Computed values

CdGeS2 [I4/mcm] by rev-vdW-DF2 → enthalpy of formation -0.18 eV atom⁻¹